DFT results

1. CH3N(CH3)CH2CH2N(CH2)CH2* → CH3N(CH3)CH2CH2NCH2* + CH2* on Co/Si-terminated CoSi2(110): rev-vdW-DF2 length of the breaking C-N bond in the transition state 2.07 Å, TS imaginary mode frequency with a frozen slab (absolute value) 428 cm^-1, net Bader charge of the adsorbate at the transition state -1.36 e, zero-point energy correction to the forward activation energy -0.09 eV